DFT results

formula; case; functional; average length of the stretching bonds [angstrom]
(101) surface of α-cristobalite SiO2 with 4.9 Q³ silanols/nm²; band of the O-H stretch of hydrogen-bonded OH bonded to Si (one mode per cell) at the reacting site before the step O-HfCl3* + N2H4 → O-HfCl2(NHNH2)* + HCl (earlier: HfCl4 binds at O-H and loses Cl as HCl), 1.6 nm² cell; rev-vdW-DF2; 0.981